With r2SCAN, we obtain for Ge and Mn on each other's sites in Heusler Rh2MnGe (Fm-3m) (charge: 0) a site-exchange energy for two neighboring atoms of 0.98 eV.

Calculations on Li on Ca's site in Ca2ThSi8O20 (I422) with DD-RSH-CAM (remark: further charges may be stable) yield a (0/−) acceptor level above the valence band of 3.19 eV and a (0/−) acceptor level below the conduction band of 6.17 eV.

Calculations on a (110)-oriented surface of Cu2MgSnTe4 (I-4) (top layer a half-occupied layer of Te, then CuMg, from the bulk band edges) with r²SCAN+rVV10 yield an ionization potential (IP) of 5.27 eV.

With r²SCAN+rVV10 with HSE06 band edges, we obtain for S_i in ordered GeSe0.875S0.125 (P-1) (under the most favorable growth conditions for the defect) (remark: further charges may be stable) an E_form (EF at midgap) of 1.78 eV.

Calculations on v_Al in andalusite (Al2SiO5) (4e site at (0, 0, 0.24), most favorable growth conditions for the defect) with r²SCAN with HSE06 band edges yield a defect formation energy of the +2 charge state for EF at the valence band edge of 4.53 eV, a defect formation energy of the 0 charge state for EF at the valence band edge of 6.47 eV, a defect formation energy of the -2 charge state for EF at the valence band edge of 9.87 eV and a defect formation energy of the -3 charge state for EF at the valence band edge of 14.15 eV.

Calculations on Al on Zn's site in ZnO (P63mc) (site 2b at 1/3 2/3 0.17) with r²SCAN with HSE06 band edges yield a (+/0) donor level above the valence band of 2.41 eV and a (+/0) donor level below the conduction band of 0.03 eV. In the lab, ZnO (wurtzite, P63mc) shows a defect level below the conduction band of 53 meV (for Al, donor, Zn site).

With r²SCAN+U+rVV10, we obtain for Ag2CoBr4 (I-42m) a net magnetic moment of the monolayer of 3 μB per formula unit, a layer thickness d (between outermost atomic centres) of 2.89 Å, a monolayer strain on release from the crystal of -6.7 %, a centre-to-centre layer separation in the crystal of 3.99 Å and a min. interlayer contact length of 3.68 Å.

Calculations on a (001)-oriented surface of scheelite LaNbO4 (top layer 2 O, then LaNb) with r2SCAN yield an ESS − EV (filled surface states) of 0.18 eV and a mean in-plane tensile surface stress of 1.6 N/m.

Calculations on Ni on Sr's site in β-SrCN2 (R-3m) (in the growth that favours it most) with r²SCAN with HSE06 band edges yield an E_form (EF at midgap) of 3.70 eV.

Calculations on N_Se in AgCuGa2Te2Se2 (C2) with HSE06 yield a (0/−) acceptor level above the valence band of 0.04 eV and a (0/−) acceptor level below the conduction band of 1.15 eV.

With r²SCAN+rVV10 with HSE06 band edges, we obtain for I on Se's site in Rb4Th2(P2Se6)3 (P-1) (site 2i at 0.27 0.03 0.98, in the growth that favours it most) (remark: further charges may be stable) an E_form (EF at midgap) of 1.31 eV.

Calculations on B_P in zinc-blende BP (F-43m) with r²SCAN with HSE06 band edges (remark: further charges may be stable) yield a N_unpaired (q = 0) of 0.00, a N_unpaired (q = -1) of 1 and a N_unpaired (q = -2) of 0.00.

With r2SCAN, we obtain for a (101)-oriented surface of Y6Co2Zn (Immm) (top layer a half-occupied layer of Zn, then YCo) a mean in-plane tensile surface stress of 0.7 N/m.

Calculations on InAlS3 (Cmc2_1) with HSE06 yield a theoretical single-layer band gap of 3.13 eV.

With r2SCAN, we obtain for a self-trapped hole in SiO2 (I-42d) a self-trapping energy EST of 0.85 eV, a trap level above the valence band edge of 1.98 eV and a distortion energy E_dist of 1.13 eV.

Calculations on a (10-14)-oriented surface of TlTmS2 (R-3m) (top layer S, then TlTm, from the bulk band edges) with HSE06 (remark: 4f levels left out) yield an ionization potential (IP) of 4.47 eV.

With r²SCAN+rVV10, we obtain for a (10-14)-oriented surface of BaSrTeSe (R3m) (top layer SrTe, then BaSe, from the bulk band edges) an ionization potential (IP) of 4.55 eV.

Calculations on a substitutionally disordered alloy of BaSi0.75Ge0.25O3 (P2_12_12_1) with r2SCAN yield a ΔE_mix of 2.3 meV per atom, an alloy interaction parameter of 0.061 eV per shared site, a ρ of 4.57 g/cc and a departure of the cell volume from Vegard's law (positive if larger) of 0.1 %.

Calculations on F_Se in Cu2In2SeS3 (C2) (under the most favorable growth conditions for the defect) with r²SCAN with HSE06 band edges (remark: further charges may be stable) yield an E_form (EF at midgap) of 0.89 eV.

With r²SCAN+rVV10 with HSE06 band edges, we obtain for N on Se's site in Mg2TeSe (I-42d) (remark: further charges may be stable) a zero-phonon line (ZPL) for electron capture at q = 0 of 2.48 eV, a dFC (electron capture, initial charge state 0) of 0.64 eV, a mean phonon energy of the q → q − 1 electron-capture transition with q = 0 of 21 meV, a HR factor S, lower limit (e⁻ capture, charge state 0) of 30.3, a classical energy barrier to non-radiative electron capture by the defect in charge state 0 of 1.31 eV and a peak photon energy emitted if electron capture by the 0 charge state is radiative of 1.83 eV.

Calculations on a (110)-oriented surface of LaRu4Sb12 (Im-3) (top layer a half-occupied layer of Sb, then Ru2Sb2) with r2SCAN yield a workfunction of 4.63 eV.

Calculations on a (001)-oriented surface of Sc2Cu2Zn3 (C2/m) (top layer a half-occupied layer of Zn, then Zn and, on the other side, top layer a half-occupied layer of Zn, then Sc) with r2SCAN yield an avg. surface energy γs of 1.51 J/m² and a directionally averaged mean tensile surface stress f of 1.0 N/m.

With r²SCAN+rVV10, we obtain for the (001) surface of cotunnite-type PbBr2 (Pnma) (ending in Br over Pb) an outward shift δz of outer Br atoms with respect to mid-slab of 0.14 Å.

With r2SCAN, we obtain for a (001)-oriented surface of UPd2Ge2 (I4/mmm) (top layer a half-occupied layer of U, then Ge) an on-site magnetic moment μ of the outermost U atoms of 2.62 Bohr magnetons.

With r²SCAN+rVV10 with HSE06 band edges, we obtain for S_Se in ordered CdSe0.25S0.75 (R3m) (under the most favorable growth conditions for the defect) an E_form (EF at midgap) of -0.07 eV.

With r2SCAN, we obtain for the Hf_Zr–N_O center in monoclinic ZrO2 a (4+/2+) transition level above the valence band of 0.66 eV and a (2+/−) transition level above the valence band of 1.07 eV.

With r2SCAN, we obtain for a (001)-oriented surface of Ti2CrPt (P4/mmm) (top layer Ti, then Cr) a workfunction of 3.52 eV.

With r2SCAN, we obtain for the (110) surface of La3Ru4Sn13 (Pm-3n) (ending in half a plane of Ru2Sn over 3 Sn) a workfunction of 4.11 eV.

Calculations on Mg_Cu in Cu2InAlTe4 (I-42m) (under the most favorable growth conditions for the defect) with r²SCAN+rVV10 with HSE06 band edges (remark: further charges may be stable) yield an E_form (EF at midgap) of 0.50 eV.

With r²SCAN with HSE06 band edges, we obtain for Nd on Ca's site in Ca2Ta2O7 (C2/m) an emission linewidth at 300 K for hole capture by the 0 charge state of 0.71 eV.

Calculations on Sb_Sn in chalcopyrite MgSnAs2 with r²SCAN+rVV10 with HSE06 band edges yield an emission linewidth at 300 K for hole capture by the 0 charge state of 0.24 eV.

Calculations on Sr_Y in SrY2Si3O10 (P-1) (site multiplicity 2, Wyckoff letter i, coordinates 0.36, 0.75, 0.99) with r²SCAN with HSE06 band edges (remark: further charges may be stable) yield a (0/−) acceptor level above the valence band of 1.55 eV and a (0/−) acceptor level below the conduction band of 5.27 eV.